Crystal, Space group, Case, Functional, Remark, Result
Cu2HgSiSTe2Se, Cm, -, DFT-HSE06, -, calculated energy gap 1.09 eV
B27 TiSi, -, "(001) biaxial strain, ε = +1%", DFT (LDA), -, lowest Γ-point phonon frequency excluding acoustic modes (imaginary reported as negative) 173.4 1/cm
rock-salt CsF, Fm-3m, "+1.6% uniaxial strain along [001], other dimensions held", DFT-PBEsol, -, m_h* (harmonic average over directions) 1.836 m_0; strain energy per atom 0.760 meV/atom; axial stress under uniaxial loading (tensile positive) 0.710 GPa
Al3 As4 Ga1 In2 Sb2, Cm, -, PBE0+SOC, -, InGa2As2Sb–InAl2As2Sb mixing energy (Cm endmembers as reference) 0.850 meV/atom
Ag2 V1, Cmcm, -, DFT-HSE06, not the ground state; doubtful: the cell isn't fully relaxed, lowest Γ-point phonon frequency excluding acoustic modes (imaginary reported as negative) 48.12 1/cm
Al1 As1 S1 Zn1, R3m, -, r2SCANh, -, calculated minimum direct band gap 2.368 eV
Ag4 Au3, Immm, "uniaxial ε_[010] = +3.6%, ε_⊥ = 0", HSEsol, -, density of states N(E) averaged over approximately E_F ± 0.2 eV 0.208 states/eV per atom; strain energy per atom 9.970 meV/atom; axial stress under uniaxial loading (tensile positive) 5.031 GPa
B2 Ba2 Cd1 O6, C2/m, +2% [010] uniaxial strain, DFT-r2SCAN, without LO-TO splitting, highest phonon wavenumber at q = 0 (without LO–TO splitting) 1225 1/cm